DFT results

| Formula | Symmetry | Theory | Cell volume per atom [Å^3/atom] |
|---|---|---|---|
| Ni2CoPtSi4 | No. 6 | PET-OMat-S (machine-learned potential) | 12.9 |
| WTiO5 | No. 107 | PBEsol | 17.4 |